DFT results

3C-SiC (F-43m), Fe on Si's site, 3C polytype, charge +2, spin 1, about Td symmetry, nucleus: Si with 4 C at 1.88 to 1.89 Å, 5.34 Å from the atom with the most spin, mean of 12 alike; DD-PBE0 on HSE06 geometries (remark: may be spin-contaminated; the isotropic part lacks core polarization); isotropic hyperfine constant a(²⁹Si): -0.89 MHz; ²⁹Si anisotropic HFCC A_aniso (A∥ = A_iso + 2A_aniso): -0.12 MHz
diamond cubic Si (Fd-3m), Te on Si's site next to Zn on Si's site, charge +1, spin 1/2, about Cs symmetry, nucleus: Si with 4 Si at 2.36 to 2.37 Å, 2.36 Å from the atom with the most spin, mean of 2 alike; r2SCAN on HSE06 geometries (remark: probably depends on the cell's size; the isotropic part lacks core polarization); isotropic hyperfine constant a(²⁹Si): -6.31 MHz; ²⁹Si anisotropic HFCC A_aniso (A∥ = A_iso + 2A_aniso): -4.11 MHz
quartz (SiO2) (P3221, No. 154), Os-on-Si substitution (OsSi), charge -1, spin 3/2, about C2 symmetry, nucleus: Si with 4 O at 1.60 to 1.63 Å, 3.01 Å from the atom with the most spin, mean of 2 alike; r2SCAN on HSE06 geometries (remark: the isotropic part lacks core polarization); isotropic hyperfine constant a(²⁹Si): -3.45 MHz; ²⁹Si anisotropic HFCC A_aniso (A∥ = A_iso + 2A_aniso): -0.77 MHz
beta-Si3N4, Ti-C pair (TiSi–CSi), charge -1, spin 1/2, about Cs symmetry, nucleus: Si with 4 N at 1.73 to 1.74 Å, 4.74 Å from the atom with the most spin; r2SCAN on HSE06 geometries (remark: the isotropic part lacks core polarization); isotropic hyperfine constant a(²⁹Si): -7.12 MHz; ²⁹Si anisotropic HFCC A_aniso (A∥ = A_iso + 2A_aniso): -0.49 MHz